{"compound": "IrF6 adsorbed on Si-terminated IrSi(011) (axes b < a < c) precovered with 3.8 N(CH3)2 per nm²", "system": "simulation cell of 1.57 nm² in the surface plane", "method": "rev-vdW-DF2", "remark": "the layer rearranges into a higher form than its reference, and a lower one may exist", "minimum adsorbate–surface F–Si distance [angstrom]": 1.71, "maximum Ir-F bond length within the adsorbate [angstrom]": 2.18}